Simulation summary

When MoSeTe (space group R3m) is calculated with DFT-LDA, the mean atomic volume is 21.9 Å³ per atom. When a neutral sulfur-site vacancy (VS) in I2SSb2Se (space group Pmn21) (24-atom supercell, elemental reference states) is calculated with DFT-LDA, the defect formation enthalpy ΔH_f is 1.88 eV. We ran r2SCAN+rVV10 on MgNi (110) (space group Pm-3m) (10.6 Å slab) (remark: doubtful: it includes the strain energy of another functional's geometry) and found that its surface energy is 1.54 J/m2. We ran HSE06@PBE on the (100) surface of SrHBr (strontium hydride bromide) (space group P4/nmm) (10.5 Å slab) and found that its theoretical E_g (direct) is 4.678 eV.